* LuHgPb (space group P63/mmc): HISS (remark: doubtful: the cell's symmetry or starting geometry may have kept it from a lower structure) average volume per atom 25 Å³ per atom